We ran r2SCAN on Fe2Mn3Si3 (P63/mcm, hexagonal) and found that its energy released on F2 uptake is 8.39 eV per molecule and its F2 mass uptake (step 1) is 31.6 %.

When MnFeNi2 (P4/mmm) is calculated with r2SCAN (remark: the crystal is unstable), the energy released on F2 uptake is 8.53 eV per molecule.